Calculated properties

| formula | space group | system | method | remark | result |
|---|---|---|---|---|---|
| calcium tantalum oxide CaTaO3 | Pm-3m | - | DFT (PBEsol) | - | density 7.048 g/cm³; mean distance to the nearest neighbour 2.159 Å; lattice constant a 3.987 Å; mean distance from the Ca site to its 12 nearest neighbours 2.819 Å |
| Pb2CoWS6 | Fm-3m | at 8 GPa | AM05 | - | largest spin moment on one atom 0.525 μB |
| W2MoSe9 | Cmmm | - | PET-OMAD-S (machine-learned potential) | - | volume 31 Å³/atom |
| fluorite-type purple gold | - | -0.75% uniaxial strain along [001] | PET-OMat-S (machine-learned potential) | without LO-TO splitting | highest zone-center phonon frequency 238 cm-1 |